Calculated properties

Formula, Space group, System, Theory, Energy separation between the dopant's acceptor level and the closer band edge [eV]
8H-SiC, P63mc, B on Si's site, "derived from HSE06, and from the study of a defect (r2SCAN, against HSE06's band edges, with one trapped carrier's self-interaction removed)", 0.44